Simulation summary

gas-phase dissociative electron attachment e⁻ + PdMe2 → PdMe + CH3⁻ by CCSD(T)//ωB97X-D3(BJ) (remark: not checked against measurements) => thermochemical threshold energy at 0 K 2.22 eV